Simulation summary

formula	symmetry	system	method	remark	result
TiNb2RuN4	P-3m1	on the lattice of TiMo2RuN4	r2SCAN-L	-	density of states within about 0.2 eV of the Fermi level 0.605 states/eV per atom
Ti2W3	R-3m	+2% isotropic strain within the (0001) plane	LDA	-	density of states within about 0.2 eV of the Fermi level 1.157 states/eV per atom; energy relative to the unstrained cell 11.51 meV/atom; mean in-plane stress, positive in tension 6.233 GPa
SrPd2In	P63/mmc	-	r2SCAN+SOC	-	density of states within about 0.2 eV of the Fermi level 0.462 states/eV per atom
HfFeIrTl	F-43m	-	PBEsol+SOC	-	density of states within about 0.2 eV of the Fermi level 0.383 states/eV per atom
BaLaSn2O6	Fm-3m	constrained to the BaLaAl2O6 lattice	LDA	doubtful: the average over energy may be far from the value at the Fermi level itself, and can even change the other way	density of states within about 0.2 eV of the Fermi level 0.416 states/eV per atom
Heusler MnRh2Sn	-	-	optB86b-vdW	-	density of states within about 0.2 eV of the Fermi level 0.532 states/eV per atom; mean Fermi velocity 4.027 10⁵ m/s; spin polarisation near the Fermi level 1.00 %; largest spin moment on one atom 3.733 μB
CuNiSn4	P4/mmm	-	PBEsol	-	density of states within about 0.2 eV of the Fermi level 0.362 states/eV per atom; Drude plasma energy (mean over directions) 6.452 eV; Drude plasma energy (in the basal plane) 6.209 eV; Drude plasma energy (along c) 6.912 eV; resistivity times mean free path, ρλ (mean over directions) 11.38 10⁻¹⁶ Ω m²; resistivity times mean free path, ρλ (in the basal plane) 12.04 10⁻¹⁶ Ω m²
SrCuPb	P63/mmc	-	LDA	-	density of states within about 0.2 eV of the Fermi level 0.855 states/eV per atom